compound  space group  case  theory  result
sodium hexachloroniobate(V)  P2$_{1}$, No. 4  -  r2SCAN+rVV10  energy of formation -1.73 eV/atom
Al2 B12 Ca1 Na2 Si2  I4/mmm, No. 139  NM calculation  r²SCAN  density 2.31 g/cm³; cohesive energy 5.27 eV/atom; states at Fermi level 0.08 per eV per atom